PBE gives the (001) facet of B1 HfN (film thickness 6.8 Å) a density of states within about 0.2 eV of the Fermi energy of 0.305 states/eV per atom.
PBE gives AlCu (space group P4/mmm, no. 123) a density of states within about 0.2 eV of the Fermi energy of 0.310 states/eV per atom and an average Fermi velocity of 9.423 10⁵ m/s.
r²SCAN gives the (100) surface of IrPtGe2 (space group Pmn21) (5.5 Å film) (remark: doubtful) a density of states within about 0.2 eV of the Fermi energy of 0.474 states/eV per atom.
r²SCAN+SOC predicts that TiHfCN (space group R3m, no. 160) has a density of states within about 0.2 eV of the Fermi energy of 0.297 states/eV per atom and an average Fermi velocity of 6.668 10⁵ m/s.